CsGeOF (space group Pna21, no. 33), (010) slab
functional: DFT-r2SCAN
γ_surf: 0.22 J m-2

Cd2TeS (space group I-42d, no. 122)
functional: DFT-HSE06
theoretical E_gap: 1.59 eV

In3AlN4 (space group Pmn21, no. 31), (210) slab
functional: the study of adsorption in HSE06 (starting from r²SCAN's structures)
E_ads(O) from HSE06: 1.73 eV
E_ads(S) from HSE06: -0.56 eV
E_ads(O) − E_ads(S) (HSE06): 2.29 eV

SrSc7Hf8N16 (space group R-3m)
functional: DFT-r2SCAN
heat of formation: -2.01 eV per atom

calcite-type GaBO3 (space group R-3c)
functional: DFT-HSE06
static ε_r: 10.0

Ti6C5Sb (space group P63/mmc, no. 194)
functional: DFT-r2SCAN
average surface energy of the equilibrium crystal shape: 1.52 J m-2
area fraction of the dominant facet family in the Wulff shape: 54 %
equilibrium morphology flatness: 2.63
elongation ratio of the Wulff shape: 1
particle sphericity from the Wulff construction: 0.78
5 nm particle formation energy: -0.738 eV per atom

HgCd2Te3 (space group Cc, no. 9), neutral tellurium-site vacancy (V_Te)
functional: r²SCAN+rVV10
change in net magnetic moment per vacancy: 0.00 Bohr magnetons

Rb5Gd2Sc3O10 (space group Cmcm, no. 63)
functional: r²SCAN+rVV10
heat of formation: -2.96 eV per atom

CsCl-type RuAl, (110) slab
functional: r²SCAN+rVV10
work function: 4.84 eV

Al4Sn3Ta3S20 (space group P1, no. 1)
functional: DFT-r2SCAN
bulk elastic modulus: 20 GPa

Ca3Al2Hf2SiO12 (space group I41/acd, no. 142), (110) slab
functional: DFT-r2SCAN
remark: may be polar
γ_surf: 1.99 J m-2

FeTiTaO6 (space group C2/m, no. 12)
functional: r²SCAN+U
heat of formation: -2.77 eV per atom

Li3Ta8Ir8Al3Sn5 (space group Cm, no. 8), (021) slab
functional: DFT-r2SCAN
remark: may be polar
γ_surf: 2.26 J m-2

Ca3Mg2Te5 (space group P63/mmc, no. 194)
functional: a fit to the RPA's screening (on r²SCAN's bands)
inverse screening length: 1.18 Å⁻¹

MgSb2 (space group Immm)
functional: r²SCAN+rVV10
shear modulus: 27 GPa
modulus of elasticity: 69 GPa

Sr3FeGaO6 (space group Cmmm, no. 65)
functional: r²SCAN+U
heat of formation: -2.64 eV per atom